Within r2SCAN+rVV10, the band of the O-H stretch of hydrogen-bonded OH bonded to Si (the lower in wavenumber of 2 such; 2 modes per cell) at the reacting site after the step O-H* + Si(nPr)(OMe)3 → O-Si(OMe)3* + C3H8 on amorphous SiO₂ with 4.1 OH/nm² (1.5 nm² cell) (remark: not checked against measurements; one small patch, and a learned potential made the glass; the product may have lower forms) is found to have an infrared intensity (per cell, field normal to the surface) of 140 km/mol.